Simulation summary

## CaZn2P2 [P-3m1]
r²SCAN results
crystallographic density D_x: 4.07 g/cc
E_compound − E_competing phases: -104 meV atom⁻¹
crystal binding energy relative to isolated atoms: 3.21 eV/atom

## LaFeTeO₆ [P-31c, #163]
r2SCAN+U results
crystallographic density D_x: 5.67 g/cc
E_compound − E_competing phases: -24 meV atom⁻¹